With r2SCAN, we obtain for SrCa2TeO6 (space group P21/c, monoclinic) an electric field gradient (EFG) Vzz at strontium nuclei of -9.02 ×10²¹ V/m², an asymmetry parameter of the electric field gradient at Sr of 0.50, an absolute value of the nuclear quadrupole coupling constant of strontium of 66.5 MHz, a Sr NQR frequency ν_NQR (highest line) of 10.9 MHz, an electric field gradient (EFG) Vzz at calcium nuclei of -3.21 ×10²¹ V/m² and an asymmetry parameter of the electric field gradient at Ca of 0.87.
With r2SCAN+U, we obtain for ZnMnSnO4 (space group P4122, tetragonal) an E_form of -1.91 eV atom⁻¹.
With r2SCAN+rVV10, we obtain for Sr6IrCu (space group C2/m, monoclinic) a reflectance (λ = 450 nm) of 45 %, a reflectance (λ = 550 nm) of 56 %, a reflectance (λ = 633 nm) of 58 % and a reflectance (λ = 650 nm) of 58 %.
With r2SCAN, we obtain for Y5RuPd4 (space group P4/mmm, tetragonal) a DOS at the Fermi level of 0.47 per eV per atom.
Calculations on SnIrS (space group P21/c) with r2SCAN yield a calculated lowest direct bandgap of 0.92 eV and a calculated band gap including spin-orbit coupling of 0.31 eV.
With r2SCAN+rVV10, we obtain for C8H6N2O3S (space group P212121, orthorhombic) an E_form of -0.05 eV atom⁻¹.
Calculations on Zn2NF (space group I-42d, tetragonal) with r2SCAN + spin-orbit coupling yield a SOC-induced valence-band spin splitting of 8 meV and a SOC-induced conduction-band spin splitting of 0.00 meV.
With r2SCAN+rVV10, we obtain for NdPdScTe3 (space group P21/m, monoclinic) a DOS at the Fermi level of 0.063 per eV per atom.
Calculations on ordered Mg2IrGe0.5Si0.5 (space group P-6m2, hexagonal) with r2SCAN yield an imaginary part of the dielectric constant due to interband transitions at 0.5 eV of 1.8, an imaginary part of the dielectric constant due to interband transitions at 0.75 eV of 1.3, an imaginary part of the dielectric constant due to interband transitions at 1 eV of 11, an imaginary part of the dielectric constant due to interband transitions at 1.25 eV of 16, an imaginary part of the dielectric constant due to interband transitions at 1.5 eV of 15 and an imaginary part of the dielectric constant due to interband transitions at 2 eV of 13.
With r2SCAN+rVV10, we obtain for C15H13N3O3 (space group P-1, triclinic) a n(N 2p) per atom summed over filled states of 2.6 and a VBM-referenced center of mass of the occupied N 2p partial DOS of -5.77 eV.
Calculations on Y3AgIn5 (space group P-62m) with r2SCAN yield an orbital-resolved DOS at EF for Y 4d (eV⁻¹ per Y atom) of 0.71, an orbital-resolved DOS at EF for Ag 4d (eV⁻¹ per Ag atom) of 0.098, an orbital-resolved DOS at EF for In 5s (eV⁻¹ per In atom) of 0.091 and an orbital-resolved DOS at EF for In 5p (eV⁻¹ per In atom) of 0.23.
With r2SCAN, we obtain for RhPt5 (space group Cmmm) a net magnetic moment μ of 0.55 μB/atom.